Calculated properties

According to HSE06 hybrid DFT, the (C_{N}–C_{N}) defect complex in AlN (aluminum nitride) (charge +1, spin 1/2, about Cs symmetry, nucleus: Al with 4 N at 1.88 to 1.90 Å, 4.92 Å from the atom with the most spin, mean of 2 alike) (remark: this charge is never the stable one; the isotropic part lacks core polarization) has a ²⁷Al principal hyperfine constant Aii (smallest in magnitude) of 3.91 MHz, an intermediate-magnitude principal component of A(²⁷Al) of 3.91 MHz and a principal ²⁷Al hyperfine coupling of largest magnitude of 5.94 MHz. At the r2SCAN on r2SCAN+rVV10 geometries level, an I atom (in I2Si; bonded to Si) of reacted SiI4 (split into I2Si (on Co and Si) and 2 × I (on Co and Si)) on bare CoSi2(111), ending in a Si-Co-Si trilayer (coverage 0.91 per nm²) (remark: other products may be lower) shows an atoms-in-molecules (AIM) charge on I in the ground state of -0.49 e, a Bader charge of I with the core hole (hole charge included) of 0.01 e and a change in adsorbate Bader electron population from the ground state to the core-hole state (overestimates electron transfer) of 0.84. At the HSE06 on r2SCAN geometries level, an O atom (bonded to 1 In and 3 Zn at 1.85 to 2.13 Å) in amorphous indium-zinc oxide (1:5 In:Zn) (quenched structure 3, no defects) (remark: such values missed their lab check; a learned potential made the glass; the sign means little, as η is near 1) shows a C_Q(¹⁷O) of -1.91 MHz. According to HSE06 on r2SCAN geometries, an O atom (bonded to 2 Ga and 1 Zn at 1.82 to 1.97 Å) in amorphous gallium-zinc oxide (1:1 Ga:Zn) (quenched structure 8, no defects) (remark: such values missed their lab check; a learned potential made the glass) has a C_Q(¹⁷O) of 5.89 MHz. According to r2SCAN meta-GGA, an O vacancy with added 2 H near the interface of orthorhombic Hf0.5Zr0.5O2(100) on amorphous SiO2 (1.9 Å into the amorphous SiO2 from interface 1) (remark: one site in one model; the passivant doesn't stay bonded at the defect; the defect moves or rebonds away from this site; the same calculation in HSE06 missed its lab check) has a position of the +4/+2 level above the valence-band top of orthorhombic Hf₀.₅Zr₀.₅O₂ of 1.03 eV. According to HISS, Te on O's site in bixbyite In2O3 (Ia-3) (net spin 1 μB at charge +3 and 0 μB at charge +2, in a metastable form at charge +2) (remark: it has rearranged away from the named sites; one charge is never the lowest (negative U); such values missed their lab check) has an Eem^vert (e⁻ capture, initial q = +3) of 0.22 eV and a vertical photoionization energy for electron emission from charge state +2 of 2.65 eV. At the HISS level, the (O_{C}–N_{C}) defect complex in 4H-silicon carbide (hh configuration (hexagonal C site + hexagonal C site), total magnetic moment 0 μB for q = +3 and 1 μB for q = +2) (remark: the pair isn't bound at some charges; such values missed their lab check) shows an Eem^vert (e⁻ capture, initial q = +3) of 1.14 eV, a vertical photoionization energy for electron emission from charge state +2 of 3.02 eV, a vertical emission energy for radiative hole capture at charge state +2 of 0.66 eV and an E_abs for hole photoemission to the valence band from q = +3 (vertical) of 2.54 eV. At the r2SCAN+rVV10 level, a loss peak (mostly the O-H stretch of weakly hydrogen-bonded OH bonded to Si) in the infrared difference spectrum (after less before, reacting groups only, field normal to the surface, 20 cm-1 line width) of the step O-SiMe3* + SiH2(NEt2)2 → O-SiH2(NEt2)* + SiMe3(NEt2) (earlier: SiMe3(NMe2) binds at O-H and loses NMe2 as HNMe2) on α-cristobalite SiO₂(101) surface with 4.9 single silanol groups per nm² (1.6 nm² supercell) (remark: not checked against measurements; the product may have lower forms) shows a loss of infrared intensity per cell, expressed as that of a single line of equal height of 17 km/mol. According to HSE06 hybrid DFT, the (Hᵢ–La_{Al}) defect complex in α-aluminum oxide (ground-state structure at each charge state q) (remark: not checked against measurements) has a defect relaxation volume in charge state +1 at EF = E_VBM of 20.9 Å^3, a relaxation volume in charge state +1 with the Fermi level at the conduction band minimum of 29.1 Å^3, a strain derivative of the defect formation energy, dE_f/dε, for biaxial tension in the (001) plane, q = +1, EF at the VBM of -567 meV/%, a rate of change of the formation energy with uniaxial-stress tensile strain along [100], q = +1, Fermi energy at the valence band edge, lowest value over orientations of -214 meV/% and a strain coefficient of the formation energy (tension positive) for uniaxial loading along [100] with free lateral relaxation, most positive over orientations, charge +1, Fermi level at EV of -174 meV/%. At the r2SCAN+rVV10//rev-vdW-DF2 level, COOH on F-precovered Ru(0001) (11.8 F/nm²) (1.02 nm² surface supercell) (remark: the same calculation in rev-vdW-DF2 missed its lab check on clean surfaces) shows a formation energy relative to H₂O(g), CH₄(g) and H₂(g) of 1.92 eV and a coverage-induced change in adsorption energy from the clean surface (positive if weaker) of 0.82 eV. At the r2SCAN on r2SCAN+rVV10 geometries level, a surface O atom (bonded to 3 Hf, and to B of the adsorbate; 1.1 Å below the adsorbate-free surface's top heavy atom) beside intact adsorbed BH3 on surface-hydroxylated m-HfO₂(-111) (2.3 OH_t and 2.3 OH_br per nm²) (coverage 0.76 × 10¹⁴ cm⁻²) shows an atoms-in-molecules (AIM) charge on O in the ground state of -1.46 e and a Bader charge of O with the core hole (hole charge included) of -0.89 e. According to r2SCAN+rVV10, a Co atom (in C11H10Co2O5; bonded to 5 C and Co) of the adsorbed product of the step CCTBA → CO* + C11H10Co2O5* (CCTBA dissociates at its Co-C bond) on clean TiN(100) surface (coverage 0.86 × 10¹⁴ cm⁻²) (remark: the product may have lower forms) has a smallest bond length d(Co–C) of 1.72 Å, a longest Co–C bond of 1.98 Å, an interatomic distance between bonded Co atoms of 2.45 Å and a vertical distance above the highest heavy atom of the adsorbate-free surface of 4.0 Å.